First-principles data

At the DFT-LDA level, MgLaAlO4 (I4mm) shows a calculated min. direct gap of 2.873 eV.
According to SevenNet-l3i5 (machine-learned potential), the tantalum niobium nitride Ta2NbN3 (R32) has a mean atomic volume of 11.0 Å3/atom.